DFT results

N₂O* dissociating to N₂* + O* on Ru(0001) at 3.1 Me-amd/nm², 1.59 nm² cell, Me-amd: N,N'-dimethylacetamidinate by rev-vdW-DF2 (remark: not checked against measurements) → energy change of the surface reaction, each species adsorbed on its own -2.84 eV
reaction AlH2(Cp)* → AlH2* + (Cp)* on Al/Cu-terminated θ-CuAl2(101) by RPBE//rev-vdW-DF2 (remark: this method puts whole depositions too far uphill) → energy change of the surface reaction, each species adsorbed on its own 0.15 eV